compound & space group & theory & theoretical band-gap energy [eV] \\
\hline
ZnMoO2 & R-3m & r²SCAN+U & 0.00 \\
SbN₂F₅ & Immm & r²SCAN+rVV10 & 5.16 \\
BiWO₄ & Cmcm & r²SCAN+U & 0.00 \\
B₃AsO₆ & C2 & r2SCAN meta-GGA & 5.14 \\
disodium disilicate & P2₁/c & r2SCAN meta-GGA & 5.26 \\
Hf2(CN2)N2 & P-3m1 & r2SCAN meta-GGA & 2.80 \\
Zn(O₂)F₂ & P2/c & r²SCAN+rVV10 & 2.92 \\
wolframite-type gallium orthoniobate & - & r2SCAN meta-GGA & 3.59 \\
SnMoF6 & C2/m & r²SCAN+U & 1.60 \\
BiInO4 & P2/c & r2SCAN meta-GGA & 0.23 \\
SrRhGe₃ & I4mm & r2SCAN meta-GGA & 0.00 \\
In(SeO₃)F & P2₁/m & r2SCAN meta-GGA & 3.54 \\